Computed values

crystal & space group & system & method & remark & result \\
\hline
PtSi4 & P4/nbm & uniaxially strained by -4.5% along [100] & WC & - & calculated band-gap energy 0.00 eV \\
Mn2CuAl & Pmmm & - & DFT (PBE) & - & DOS near E_F (about ±0.2 eV) 0.791 states/eV per atom; average Fermi velocity 3.197 10⁵ m/s; spin polarisation in the vicinity of the Fermi level -34.81 %; largest atomic spin magnetic moment 2.649 Bohr magnetons \\
GaAl2As3 & Imm2 & uniaxially strained by -2.4% along [100] & mBJ & doubtful & average electron effective mass 0.38 m_e \\
C11Si & Cm & - & DFT (PBE) & - & lowest optical-branch frequency at the BZ center (negative for an imaginary mode) 317.8 cm-1 \\